Task: estimate the BEEF-vdW result for substitutional aluminum on the zinc site (AlZn) in ZnCd3SSe3 (space group Amm2) (substitution level 1/4) (remark: doubtful: it includes the strain energy of another functional's geometry).
Answer: substitution energy 0.26 eV

Task: estimate the OFR2 result for substitutional platinum on the titanium site (PtTi) in MAX-phase GaTi2C (substitution level 1/16) (remark: doubtful: it includes the strain energy of another functional's geometry).
Answer: substitution energy 2.22 eV

Task: estimate the r2SCAN+SOC result for substitutional molybdenum on the niobium site (MoNb) in Al9WNbTi (space group Cm) (substitution level 1/5) (remark: doubtful: it includes the strain energy of another functional's geometry).
Answer: substitution energy 0.55 eV

Q: What does N12 give for substitutional silicon on the arsenic site (SiAs) (next to 1 As and 3 Pd) in Pd3IrAs8 (space group R-3) (substitution level 1/16) (remark: doubtful: it includes the strain energy of another functional's geometry)?
A: The substitution energy is 0.43 eV.

Q: What does vdW-DF3-opt2 give for As substituting for Se (site 1 of 2) in Zn5SSe2Te2 (space group Cm) (1 in 6) (remark: doubtful: it includes the strain energy of another functional's geometry)?
A: The substitution energy is 1.67 eV.

Q: What does DFT-PBEsol give for substitutional aluminum on the gallium site (AlGa) in GaMn3 (space group P21/m) (substitution level 1/8) (remark: doubtful)?
A: The substitution energy is 0.30 eV.

Q: What does rVV10 give for substitutional oxygen on the fluorine site (OF) (site 4 of 6) in Bi2BaF12 (space group P-1) (substitution level 1/24)?
A: The substitution energy is 3.14 eV.

Q: What does r2SCAN+rVV10 give for substitutional copper on the aluminum site (CuAl) in gamma-titanium monoaluminide (space group P4/mmm) (substitution level 1/16)?
A: The substitution energy is 0.86 eV.

Q: What does DFT-HSE06 give for Pd substituting for Ni (site 2 of 3) in Pt5Ni7 (space group C2/m) (1 in 21) (remark: doubtful: it includes the strain energy of another functional's geometry)?
A: The substitution energy is 0.33 eV.

Q: What does SevenNet-0 (machine-learned potential) give for substitutional aluminum on the magnesium site (AlMg) (12-fold site) in In2ZnMg6 (space group P-62m) (substitution level 1/18)?
A: The substitution energy is 0.19 eV.

Q: What does SevenNet-0 (machine-learned potential) give for As substituting for Sb in TiPd2Sb (space group P4/mmm) (1 in 8)?
A: The substitution energy is -0.04 eV.

Task: estimate the DFT-HSE06 result for substitutional cadmium on the aluminum site (CdAl) in Al3RhSc3Si2 (space group P-62m) (substitution level 1/9).
Answer: substitution energy 0.95 eV

Q: What does DFT-r2SCAN give for substitutional aluminum on the indium site (AlIn) in InCu2TlCl6 (space group R-3) (substitution level 1/4)?
A: The substitution energy is -1.29 eV.

Q: What does MS0 give for substitutional lanthanum on the barium site (LaBa) (14-fold site) in Al3Ga2Ba3 (space group P63/mmc) (substitution level 1/12) (remark: doubtful: it includes the strain energy of another functional's geometry)?
A: The substitution energy is -0.57 eV.

Task: estimate the DFT-HSE06 result for Sc substituting for Zr in ZrTiPd2Cu2In2 (space group P-4m2) (1 in 4).
Answer: substitution energy -0.28 eV

Task: estimate the N12 result for substitutional tin on the phosphorus site (SnP) in Al3CuP2Se2 (space group P-4m2) (substitution level 1/8) (remark: doubtful: it includes the strain energy of another functional's geometry).
Answer: substitution energy 2.91 eV